DFT results

At the MACE-MPA-0 (machine-learned potential) level, VTaC2 (space group P-6) (-1.2% biaxial strain in the (11-20) plane) shows an atomic volume of 11.0 A^3/atom. According to MACE-MPA-0 (machine-learned potential), tetragonal CaLiNiP2 (space group I-4m2) has a K0 of 81 GPa. According to CHGNet 0.3.0 (machine-learned potential), Sr4MgCr3O10 (space group I-4m2) has an atomic volume of 13.2 A^3/atom. According to PBEsol, tetragonal MnPt5Ni6 (space group P4/mmm) (+2% (001) biaxial strain, out-of-plane dimension fixed) has a magnetic moment of 0.78 μB per atom. According to PBEsol, monoclinic PdRu3GeSi3 (space group Pm) has an atomic volume of 13.8 A^3/atom. At the PBEsol level, rhombohedral BaSrF2I2 (space group R-3m) shows an atomic volume of 31.6 A^3/atom. According to MACE-MPA-0 (machine-learned potential), cubic Nb6ZnSn (space group Pm-3) has a K0 of 114 GPa. At the PBE level, orthorhombic V3Mn (space group Cmmm) shows a DOS within ~0.2 eV of EF of 0.975 states/eV per atom. At the LDA level, tetragonal SnSi2Ge3 (space group I-4m2) (remark: doubtful: the gap is so narrow that the bands may be crossed or inverted) shows a calculated VBM–CBM gap of 0.14 eV. According to PBE, rhombohedral ScAl5N6 (space group R32) has an atomic volume of 10.6 A^3/atom. According to PBEsol, cubic Sr2TiSnO6 (space group Fm-3m) (+2% (001) biaxial strain, out-of-plane dimension fixed) (remark: doubtful) has a reciprocal of the direction-averaged inverse hole effective mass of 1.112 m_e. At the MACE-MPA-0 (machine-learned potential) level, trigonal Cu4S3Se (space group P3m1) shows a lowest zone-centre optic mode frequency (negative when imaginary) of 24.25 cm^-1.